First-principles data

C13H10N4Te5 [C2], +1.5% biaxial strain in the (010) plane | r2SCAN+D3(BJ) | hole eff. mass (directional harmonic avg.) 1.175 m_e
ScTa6Nb2 [P-3m1, No. 164], +1% uniaxial strain along [11-20] | r²SCAN | mean strain normal to the load axis -0.383 %
LiCu2TaSeS3 [C2, No. 5] | HSE06 | E_f -0.91 eV atom⁻¹
Pt3FeNi4 [Pmm2, No. 25] | PBEsol (remark: without LO-TO splitting) | highest Γ-point phonon frequency 256 cm-1
SrHfS3 [R-3] | PBEsol | absorption edge at α = 10 μm⁻¹ 2.559 eV | reflectance R at λ = 589 nm 26.60 % | refractive index n (λ = 589 nm) 3.130 | optical extinction coefficient at a wavelength of 589 nm 0.000 | refractive index n (λ = 193 nm) 2.154 | optical extinction coefficient at a wavelength of 193 nm 1.842
ordered Mg1.5Zn0.5InPN4 [P1, No. 1] | PBEsol | lowest zone-centre optic mode frequency (negative when imaginary) 107.4 cm-1
PdInSb4 [P4/mmm, No. 123], on the lattice of PdAgSb4 | PBEsol | D(E) averaged from about 0.2 eV below to about 0.2 eV above E_F 0.528 states/eV per atom
lithium niobite (LiNbO2), +1.5% uniaxial strain along [1-100] | HSE06 | calculated direct gap E_g,dir 2.288 eV | hole eff. mass (directional harmonic avg.) 0.619 m_e | E_strain 2.376 meV/atom | axial stress under uniaxial loading (tensile positive) 6.181 GPa
HfTiRhAu3 [P4mm] | r²SCAN | D(E) averaged from about 0.2 eV below to about 0.2 eV above E_F 0.624 states/eV per atom
ordered LaAu2ZnAl0.5Ga0.5 [C222, No. 21], +3.6% shear strain between [100] and [010] | HSEsol | calculated energy gap 0.00 eV
NbCu3Al [Cmcm, No. 63], +1.5% uniaxial strain along [001] | r²SCAN | calculated energy gap 0.00 eV
RhNi3Al4 [P4/mmm, No. 123] | PBEsol | D(E) averaged from about 0.2 eV below to about 0.2 eV above E_F 0.512 states/eV per atom | Voigt–Reuss–Hill shear modulus 73.92 GPa | polycrystalline Young's modulus (Hill) 195.3 GPa | single-crystal elastic constant C11 221.7 GPa | single-crystal elastic constant C12 165.3 GPa | single-crystal elastic constant C13 156.0 GPa
Mn2ZnGa [I4/mmm, No. 139] | HSE06 | calculated energy gap 0.00 eV
hexagonal NbSi2 | r²SCAN | E_f -0.54 eV atom⁻¹; vs experiment: formation enthalpy = -138 kJ/mol, or -0.477 eV/atom (298 K)
Zn2Al2Te5 [P-3m1, No. 164] | PBEsol+D3 | calculated energy gap 0.00 eV
Cu2CdSnS2Se2 [C2, No. 5] | HSE06 | calculated energy gap 0.96 eV